Compound	System	Method	Shortest bond from adsorbate Cl to surface W [angstrom]	Shortest bond from adsorbate F to surface W [angstrom]
ClF3 on the bare tungsten (110) surface	coverage 0.88 per nm², reacted: split into Cl (on W) and 3 × F (on W), 3 Cl-F bonds opened	r²SCAN+rVV10	2.48	2.10